Computed values

formula; theory; interfacial energy per unit area (γ_int) [J/m2]
Cd₂SeTe(001)/VSi₂ interface; r²SCAN; 1.46